Calculated properties

Crystal; Space group; System; experimental value; Method; Remark; Result
Ba5Ag2Au2; Cmce, orthorhombic; -; -; DFT (r2SCAN); -; "density ρ 6.42 g cm⁻³; energy relative to competing phases 32 meV atom⁻¹; cohesive energy Ec 2.98 eV/atom; D(EF) 0.76 per eV per atom"
Li3FeHP2O8; P-1; -; -; r²SCAN+U; -; heat of formation -2.3 eV/atom
wurtzite ZnSe; -; (11-20) surface; ZnSe (F-43m): surface energy = 0.6 J/m² ((110) face, fracture energy, fracture experiments); DFT (r2SCAN); -; γ_surf 0.4 J m-2
Ta2NbC2; C2/c; interstitial Se; -; DFT (r2SCAN); -; "interstitial selenium binding energy -2.22 eV; effective volume of one added selenium atom 18.8 Å3; M_tot(host cell + one Se atom) − M_tot(host cell) 0.00 Bohr magnetons"
Y3CrC3; Cmcm; (001) surface; -; r²SCAN+rVV10; -; workfunction 3.5 eV
Mn16Rh15AgSi16; Cm, monoclinic; -; -; DFT (r2SCAN); -; B0 154 GPa
V7Ga; I4/mmm, tetragonal; (114) surface; -; DFT (r2SCAN); -; workfunction 4.7 eV
Rb2AlF5; P4/mmm; -; -; DFT (r2SCAN); -; magnetic moment 0.0 Bohr magnetons per atom
La3CuSiS7; P6_3, hexagonal; (10-10) surface; -; HSE06, as a correction to r²SCAN+rVV10; -; "HSE06 ionisation potential (IP) for the lowest-energy facet 6.06 eV; EA (HSE06) 3.41 eV"
Ni3Sn; P63/mmc; -; -; DFT (r2SCAN); -; magnetic moment 0.0 Bohr magnetons per atom
AuSi29N40; P1, triclinic; (100) surface; -; DFT (r2SCAN); -; γ_surf 2.2 J m-2
HfTi2O6; P4_2/mnm, tetragonal; neutral V_O; -; DFT (r2SCAN); unsure; vacancy-induced change in total magnetic moment 0.00 Bohr magnetons
Ruddlesden-Popper Ba2ZrO4; I4/mmm; -; -; hybrid DFT (HSE06); -; theoretical band gap Eg 4.6 eV
Ca2CdP2; Cmc21; (130) surface; -; r²SCAN+rVV10; -; VBM depth below vacuum 3.7 eV
CuNbO3F; P-1, triclinic; (110) surface; -; HSE06, as a correction to r²SCAN+rVV10; about 1.1 eV less on a face of like energy; "HSE06 ionization potential 9.13 eV; electron affinity χ of the lowest-energy surface calculated with HSE06 5.46 eV"
Bi2GeS4; R-3m; -; -; hybrid DFT (HSE06); -; theoretical band gap Eg 1.1 eV